Computed values

compound	space group	system	method	result
CaLaPdCu	F-43m	neutral antisite copper on the palladium sublattice (Cu<sub>Pd</sub>), 32 atoms per supercell	DFT-PBEsol	N(E) within ~0.4 eV of E<sub>F</sub> 0.634 states/eV per atom
Y<sub>2</sub>PdGa<sub>7</sub>	P-4m2	substitutional cadmium impurity at the gallium site (Cd<sub>Ga</sub>) (site 2 of 5), sublattice concentration 1/28	MACE-MPA-0 (machine-learned potential)	ΔE<sub>sub</sub> 0.2 eV
Ba2CaPt7B2	C2/m	neutral B vacancy, 36-atom cell	DFT-PBEsol	N(E) within ~0.4 eV of E<sub>F</sub> 0.320 states/eV per atom
Pt<sub>3</sub>Si(001)	Pnma	11.0 Å thick film	DFT-r2SCAN	calculated bandgap 0.0 eV